Simulation summary

the (010) Hg₃S₂Se surface (space group Cmc2₁) (film 7.3 angstroms in thickness) was studied in HISS+SOC, where its conduction band minimum below the vacuum level equals 4.51 eV. Within HISS, the (100) SrAg₂GeSi surface (space group I4mm) (film 8.7 angstroms in thickness) is found to have a theoretical electronic band gap of 0.00 eV. Cd₂Zn₄S₅Se (space group Cm) was studied in HSE06, where its unit cell dimension a equals 14.79 Å, its b-axis lattice constant equals 3.954 Å and its lattice parameter c equals 9.484 Å. Within r2SCAN, the (101) intermetallic Zr₅RuCo₄ surface (space group P4/mmm) (film 9.3 angstroms in thickness) is found to have a mean distance to the closest neighbouring atom of 2.664 Å, a distance between the top and bottom atomic planes of the slab of 8.529 Å and a smallest interatomic separation of 2.555 Å. P incorporated on the B sublattice (6-fold site) in magnesium tetraboride (space group Pnma) (1 out of 32) was studied in r2SCAN, where its b-axis lattice constant equals 4.436 Å, its mean dopant–neighbour distance over the 6 closest atoms equals 1.945 Å and its volumetric strain based on volume per atom equals 2.755 %. Mn₂Zr₂CGe₂ (space group I4/mmm) was studied in r2SCAN, where its magnetic moment per atom equals 0.93 Bohr magnetons per atom. Within PET-MAD-S 1.6 (machine-learned potential), the iridium rhodium germanide IrRhGe₄ (space group I4₁/amd) is found to have an E_form of -0.26 eV/atom. Within HSE06, the (112̄0) In₄N₃As surface (space group P3m1) (film 7.3 angstroms in thickness) is found to have a conduction band minimum below the vacuum level of 4.45 eV. Within PBEsol, the (010) surface of TiWO5 (space group Cm) (9.4 Å film) is found to have an IP of 6.50 eV. The (0001) surface of V3N2 (space group R-3c) (9.4 Å film) was studied in OFR2, where its density of states N(E) averaged over approximately E_F ± 0.2 eV equals 0.788 states/eV per atom. intermetallic Fe₈Ga (space group I4/mmm) was studied in r2SCAN, where its magnetic moment per atom equals 2.32 Bohr magnetons per atom. Within r2SCAN+D3(BJ), H incorporated on the O sublattice (site 1 of 6) in yttrium zirconium oxide Y₄Zr₃O₁₂ (space group P1̄) (1 out of 24) (remark: doubtful: it includes the strain energy of another functional's geometry) is found to have a substitutional energy of 5.92 eV.